DFT results

Crystal & Symmetry & System & Functional & Remark & Result & measured \\
\hline
trigonal Ta2ReS4Se2 & P3m1, No. 156 & - & r2SCAN+rVV10 & doubtful: the run may have ended in a false, metastable or unconverged electronic or spin state & spin polarization near the Fermi level -47.17 % & - \\
monoclinic ordered PbS0.4Se0.4Te0.2 & C2/m, No. 12 & uniaxial strain ε = -1.5% along [010] & hybrid DFT (HSE06) & - & first-shell S bond distance (max.) 3.110 angstrom; mean transverse strain ε_trans 0.118 % & - \\
rhombohedral Ba2Pd6GaAs & R-3m, No. 166 & - & DFT (PBEsol) & - & D(E) averaged from about 0.2 eV below to about 0.2 eV above EF 0.325 states/eV per atom; GH 22.88 GPa; Young's modulus (Voigt–Reuss–Hill average) 63.40 GPa; C11 142.9 GPa; C12 71.01 GPa; C13 72.79 GPa & - \\
tetragonal Fe6GaCd & P4/mmm, No. 123 & - & PET-OMat-S (machine-learned potential) & without LO-TO splitting & highest optical phonon frequency at Γ 264 cm⁻¹ & - \\
TaRhCu4 & F-43m & - & SevenNet-l3i5 (machine-learned potential) & without LO-TO splitting & highest optical phonon frequency at Γ 391 cm⁻¹ & - \\
trigonal PoAsBr & P3m1, No. 156 & - & vdW-DF-cx & doubtful: the gap is so narrow that the bands may be inverted & effective mass of electrons 0.11 m_0 & - \\
monoclinic C6H3Cl3 & C2/c, No. 15 & under biaxial strain of -2.4% in the (001) plane & HSE06+D3 & - & a 9.338 angstrom; b-axis lattice constant 11.03 angstrom; unit-cell edge length c 7.310 angstrom; density ρ 1.683 g/cc; mean nearest-neighbour (NN) spacing 1.315 angstrom; d_min(H–first shell) 1.081 angstrom & - \\
LaY4 & Cmmm & - & PET-OMat-S (machine-learned potential) & - & GH 17.11 GPa; Young's modulus (Voigt–Reuss–Hill average) 43.42 GPa; energy relative to the R-3m phase 12.96 meV per atom; isotropic Poisson ratio (VRH) 0.269; longitudinal acoustic velocity (polycrystalline average) 3.325 km/s; transverse sound velocity vt of the polycrystalline aggregate 1.870 km/s & - \\
orthorhombic Sc2TaVO8 & Amm2, No. 38 & - & DFT (PBEsol) & - & calculated band gap Eg 3.2 eV & - \\
MnFePdNi & Pmmm & at 3 GPa & TPSS & - & D(E) averaged from about 0.4 eV below to about 0.4 eV above EF 0.812 states/eV per atom; maximum local spin moment 3.277 Bohr magnetons & - \\
Fr4MgP2 & R-3m & - & DFT (PBEsol) & - & lowest ω_opt(Γ) (< 0 if imaginary) 24.59 cm⁻¹ & - \\
ilmenite CdSnO3 & - & - & DFT (PBEsol) & - & C33 171.3 GPa; C44 31.38 GPa; isotropic Poisson ratio (VRH) 0.358; longitudinal acoustic velocity (polycrystalline average) 5.372 km/s; transverse sound velocity vt of the polycrystalline aggregate 2.529 km/s; θD^el 359.8 K & CdSnO3 (perovskite structure, Pnma): longitudinal speed of sound 6.33 km/s (polycrystal), transverse speed of sound 3.38 km/s (polycrystal) \\
Zr2N2O & I4/mmm & - & DFT-LDA & doubtful & effective mass of electrons 0.32 m_0 & - \\
tetragonal Fe4Pt & I4/m, No. 87 & collinear up-up-down state & DFT (PBEsol) & doubtful & energy difference E − E(ferromagnetic start) 240.2 meV per Fe atom & - \\
tetragonal Li2BaSiO4 & I-42m, No. 121 & under biaxial strain of -1% in the (100) plane & r2SCAN+rVV10 & doubtful & orientationally averaged effective hole mass (harmonic average) 1.198 m_0 & - \\
monoclinic ordered Ga0.125Al0.875Sb0.25As0.75 & Pm, No. 6 & - & PET-OMAD-S (machine-learned potential) & - & compression modulus 62 GPa & - \\
monoclinic Cs2RbTaS2Se2 & P2, No. 3 & - & DFT (r2SCAN) & - & ΔHf -1.4 eV/atom & - \\
triclinic Ga2SnSi3O11 & P1, No. 1 & - & HSE06+D3(BJ) & - & calculated lowest direct bandgap 4.428 eV & - \\
YPd2 & Fd-3m & - & PBEsol+DMFT & - & largest persistent d-electron local moment in the paramagnet 0.000 Bohr magnetons; largest instantaneous d-shell magnetic moment 0.716 Bohr magnetons; quasiparticle mass enhancement factor m*/mb 1.014 & - \\
B1 BaS & - & under biaxial strain of +1.6% in the (111) plane & TASK & - & calculated band gap Eg 3.5 eV & unstrained BaS (Fm-3m): band gap 4.0 eV \\
rhombohedral Ti2PtNiSi2 & R3m, No. 160 & +2.4% uniaxial deformation along [11-20], cell otherwise fixed & SCAN+rVV10 & - & calculated band gap Eg 1.0 eV & - \\
tetragonal HfNi4Zn2Ge & P4/mmm, No. 123 & - & DFT (r2SCAN) & - & ΔHf -0.3 eV/atom & - \\
rhombohedral Sb3Te4 & R-3m, No. 166 & - & PET-OMAD-S (machine-learned potential) & doubtful: it includes the strain energy of another functional's geometry & ΔHf -0.1 eV/atom & - \\
C20H28F2O4 & P21/c & - & r2SCAN+D3(BJ) & - & ΔHf -0.3 eV/atom & - \\